* ordered In0.25Ga0.25Al0.5N [Pm, no. 6], Si_Ga defect, substitution level 1/4: GGA-PBEsol computed widest gap near the Fermi level 1.649 eV, computed gap between filled and empty levels 0.000 eV
* CoHf, (110) film, about 9 Å thick, with Sn for the outermost Hf: GGA-PBEsol density of states within about 0.2 eV of the Fermi level 0.735 states/eV per atom
* ordered Zr0.5Ti0.5O2 [Pmc2_1, no. 26], P_O defect (next to 1 Ti and 2 Zr), substitution level 1/16: r²SCAN net spin moment of the cell 1 μB, largest spin moment on one atom 0.451 μB
* wurtzite ZnTe (10-10) surface [P6_3mc, no. 186], 7.4-Å-thick slab: HSE06@PBE electron affinity 3.04 eV [observed: ZnTe (cubic, F-43m): electron affinity 3.5 eV]
* FePt, (110)-oriented film, thickness ~8 Å, Co replacing the outermost Fe atoms: vdW-DF-cx density of states within about 0.2 eV of the Fermi level 1.163 states/eV per atom, spin polarisation near the Fermi level -51.36 %, largest spin moment on one atom 2.983 μB
* B6P5As [Cm, no. 8], neutral As_P defect (site 5 of 5), pure-element reservoirs, 36-atom supercell: SCAN (remark: doubtful: it includes the strain energy of another functional's geometry) formation energy 0.88 eV
* ordered W0.5Mo0.5B2 [R3m, no. 160], neutral W_Mo defect, pure-element reservoirs, 24-atom supercell: LDA formation energy 0.27 eV
* HfTa2C3 [P2/m, no. 10]: GGA-PBEsol formation energy -0.82 eV/atom
* Ni3Bi4 (001) surface [C2/m, no. 12], 16.6-Å-thick slab: GGA-PBE computed band gap 0.00 eV
* ordered Cs0.75Rb0.25Cl [Cmmm, no. 65], neutral Rb_Cs defect (site 2 of 2), 32-atom supercell: HSE03 computed widest gap near the Fermi level 5.975 eV, computed gap between filled and empty levels 5.975 eV
* Ni2AsSb [P-6m2], (11-20) surface, 9.4 Å film: GGA-PBEsol surface energy 1.12 J/m2
* YSc2N3 [P4/mmm, no. 123], neutral V_Y defect, pure-element reservoirs, 48-atom supercell: r2SCAN+rVV10 (remark: doubtful: it includes the strain energy of another functional's geometry) formation energy 9.42 eV